DFT results

GaCd<sub>2</sub>CuS<sub>4</sub> (space group I-42m, tetragonal) by r2SCAN meta-GGA -> formation energy -0.73 eV/atom
Al<sub>5</sub>Mn (space group P6<sub>3</sub>22, hexagonal) by PET-OMat-S (machine-learned potential) -> formation energy -0.13 eV/atom